First-principles data

tetragonal YRh2Si2 (I4/mmm, no. 139); r2SCAN, for its lowest face; surface energy 1.68 J m-2; workfunction ϕ 3.74 eV